At the LAK on r²SCAN geometries level, an O atom (bonded to 1 In, 1 Ga and 1 Zn; 3.50 Å from the defect) at an O vacancy (charge 0; the missing O was bonded to 2 In, 1 Ga and 1 Zn; nearest metals Zn at 1.8 Å, Ga at 1.9 Å, In at 2.6 Å, In at 2.6 Å and Ga at 3.3 Å) in low-density a-InGaZnO4 model with ρ = 4.75 g·cm⁻³ (remark: such values missed their lab check; a learned potential made the glass) shows a ¹⁷O quadrupole coupling constant (C_Q) of 4.05 MHz.